First-principles data

We ran r2SCAN ΔSCF on r2SCAN+rVV10 geometries on a C atom (in C6H14O2Ti; bonded to 3 H and C; 2.4 Å above the adsorbate-free surface's top heavy atom; one of 2 alike) of the adsorbed product of the step O-H* + O-Ti(OiPr)3* → (O)2Ti(OiPr)2* + iPrOH (earlier: Ti(OiPr)4 binds at O-H and loses OiPr as iPrOH) on hydroxylated monoclinic HfO2(-111), with 2.3 terminal OH and 2.3 bridging OH per nm² (coverage 0.76 per nm²) (remark: its lab check passed, but had no case like this; the product may have lower forms) and found that its C 1s binding energy (referenced to the vacuum level of the adsorbate-free surface, calibrated to one measured line) is 289.41 eV.
We ran detailed balance with unit sticking on rev-vdW-DF2 on IrO3/Ir(100) (remark: this method missed its lab check on binding energies; some starts fell apart, so it may be short-lived) and found that its lg(k_des/s⁻¹) at T = 200 °C is -22.6, its lg(k_des/s⁻¹) at T = 300 °C is -15.5 and its lg(k_des/s⁻¹) at T = 400 °C is -10.5.
We ran HISS + one-dimensional multiphonon theory with HSE06 coupling on the (Mn_Ga–F_N) defect complex in Ga1 N1 (total magnetic moment 4 μB for q = +2 and 5 μB for q = +1) (remark: from an extrapolated curve; such values missed their lab check badly, and real capture can be far faster) and found that its direct nonradiative multiphonon hole capture cross section at T = 300 K, initial charge state +1 is 1.6e-18 cm².
We ran DFT (r2SCAN) on an ordered substitutional alloy with P occupying 1/8 of the N sites in N1 Ti1 (Fm-3m) (neutral Ti8N7P cell of symmetry Fm-3m, in tension along [100], other stresses relaxed) (remark: not checked against measurements; earlier instabilities weren't tested; the pure host has one before its peak) and found that its ideal tensile strength (first maximum of the true stress) is 30.2 GPa, its engineering strain corresponding to the ideal tensile strength is 15 % and its solute-induced relative change in the host's ideal strength in tension is -5.1 %.
We ran DFT (r2SCAN) on the (F_C–C_Si) defect complex in 4H-SiC (at the h site of Si and the k site of C, spin moment 1 μB in charge state 0 and 0 μB in charge state -1) (remark: such barriers missed their lab check, and real ones can be far lower) and found that its E_b,n (classical, CC diagram, q = 0 before capture) is 0.07 eV, its electron capture barrier from Marcus theory (initial charge state 0) is 0.08 eV and its ΔE_b for h⁺ capture (Marcus), initial charge state -1 is 2.17 eV.
When strontium-doped tetragonal ZrO2 (P42/nmc), 3.12% of cation sites, with O vacancies on 1.56% (compensating) plus 3.12% (uncompensated) of O sites (unstressed, disorder represented by a single Zr31SrO61 quasirandom cell) is calculated with r2SCAN+rVV10 (remark: this method missed its lab check), the ⟨ε^S⟩, static relative permittivity is 47.2, the minimum principal value of the static relative permittivity tensor at fixed strain is 21.5, the intermediate principal component of the static permittivity tensor (clamped) is 57.1 and the greatest principal value of the static relative permittivity tensor at zero strain change is 63.0.
When the dissociation of adsorbed CH3CH(CH3)NC(CH2)NCH(CH3)CH3 into adsorbed CH3CH(CH3)NC(CH)NCH(CH3)CH3 and H on the Co/Si-terminated CoSi2(110) surface is calculated with optB88-vdW//rev-vdW-DF2 (remark: the same calculation in rev-vdW-DF2 missed its lab check), the forward activation barrier from the adsorbed reactant is 0.80 eV.
We ran ωB97X-D3(BJ) on the transition state of the gas-phase protolysis Pt(CH3O)Cl(CO)2 + CH3OH → Pt(CH3O)2(CO)2 + HCl (singlet path, step 1 of 2) and found that its H–Cl distance (bond formed in the reaction) is 1.88 Å and its Mayer bond order of the H–Cl bond formed in the reaction is 0.27.
We ran r2SCAN+rVV10 on the band of the C-C stretch of CH2 bonded to two C (mixed with the bend of CH bonded to two C and Ir; 2 modes per cell) at the reacting site after the step O-H* + Ir(MeCp)(chd) → O-Ir(chd)* + MeCpH (chd = 1,3-cyclohexadiene) on α-cristobalite SiO2(101) slab bearing 4.9 single silanols (≡Si-OH) per square nanometer of surface (1.6 nm² surface cell) (remark: not checked against measurements; the product may have lower forms) and found that its IR intensity per cell with the field normal to the surface is 12 km/mol.
We ran r2SCAN+rVV10//rev-vdW-DF2 on adsorbed MoO2F2 on Mo(110) with preadsorbed NH at 10.7 per nm² (supercell area of 1.12 nm²) (remark: the same calculation in rev-vdW-DF2 missed its lab check on clean surfaces; the layer rearranges into a higher form than its reference, and a lower one may exist; it may split as it lands) and found that its change in adsorption energy relative to the clean surface (positive = weaker binding) is 1.37 eV.
When diffusion of subsurface O toward the Si-terminated ZrSi2(021) surface (axis convention c < a < b, Γ_O = 9.8 nm⁻² (6 atoms per cell), only the most weakly bound adatom moves, most stable site 2.58–5.16 Å deep → most stable site 0–2.58 Å deep) is calculated with rev-vdW-DF2 + harmonic transition-state theory (remark: not checked against measurements), the log₁₀[k(200 °C)/s⁻¹] is 2.0, the log₁₀[k(300 °C)/s⁻¹] is 3.9 and the log₁₀[k(400 °C)/s⁻¹] is 5.3.
We ran binary-encounter-Bethe (BEB) theory on G0W0 levels//ωB97X-D3(BJ) on gaseous F3NO (name: trifluoramine oxide) (remark: not checked against measurements) and found that its electron energy at which the ionization cross section peaks is 118 eV.